DFT results

Q: What does DFT (PBEsol) give for intermetallic Ag3Cu2 [P4/mmm]?
A: The computed VBM–CBM gap is 0.00 eV.

Q: What does DFT (PBEsol) give for La6Ba2Te3S5 [Imm2]?
A: The computed VBM–CBM gap is 0.00 eV.

Task: estimate the hybrid DFT (HSE06) result for a (100)-oriented Li4OBr2 surface [I4/mmm] (9.7 Å slab).
Answer: computed VBM–CBM gap 5.02 eV

Task: estimate the hybrid DFT (HSE06) result for Hf2TiNi [P4/mmm].
Answer: computed VBM–CBM gap 0.00 eV

Q: What does hybrid DFT (HSE06) give for a (010)-oriented film of iron cobalt silicide (FeCoSi) (about 7 Å thick, with rhodium in place of the outermost cobalt)?
A: The computed VBM–CBM gap is 0.00 eV.

Task: estimate the HISS result for the (11-20) surface of silver copper fluoride (AgCuF6) [R-3] (5.2 Å slab).
Answer: computed VBM–CBM gap 2.89 eV

Q: What does hybrid DFT (HSE06) give for the (11-20) surface of CaScCu2Ga2 [P-3m1] (8.6 Å film)?
A: The computed VBM–CBM gap is 0.00 eV.

Task: estimate the hybrid DFT (HSE06) result for Mg2AlIn3Te8 [C2].
Answer: computed VBM–CBM gap 1.47 eV

Task: estimate the hybrid DFT (HSE06) result for the (11-20) surface of barium rhodium antimonide (BaRh2Sb) [R-3m] (6.7 Å slab).
Answer: computed VBM–CBM gap 0.00 eV

Task: estimate the DFT-LDA result for iron aluminum silicide (Fe3AlSi2) [P6/mmm].
Answer: computed VBM–CBM gap 0.00 eV

Q: What does hybrid DFT (HSE06) give for a (100)-oriented ZnSrAsF surface [P4/nmm] (6.1 Å slab)?
A: The computed VBM–CBM gap is 1.24 eV.

Task: estimate the HISS result for a (110)-oriented intermetallic Hf5VRu4 surface [P4/mmm] (4.5 Å slab) (remark: not the ground state; doubtful).
Answer: computed VBM–CBM gap 0.00 eV

Q: What does hybrid DFT (HSE06) give for a (0001)-oriented Zr3NO surface [R-3] (15.6 Å slab)?
A: The computed VBM–CBM gap is 0.00 eV.

Q: What does HSE12s give for a (100)-oriented intermetallic TiNi2Cu surface [Pmmn] (8.3 Å slab)?
A: The computed VBM–CBM gap is 0.00 eV.

Task: estimate the HSEsol result for Hf3Zr3Fe8In2 [Cm].
Answer: computed VBM–CBM gap 0.00 eV

Task: estimate the hybrid DFT (HSE06) result for a (001)-oriented intermetallic PtAu4Ag4 surface [I4/mmm] (8.2 Å slab).
Answer: computed VBM–CBM gap 0.00 eV